Calculated properties

r2SCAN run on Sn9Ge3Si8 (#5) finished: volume = 26.8 Å³ per atom
r2SCAN run on CuHg2BSeS3 (#1) finished: volume = 20.0 Å³ per atom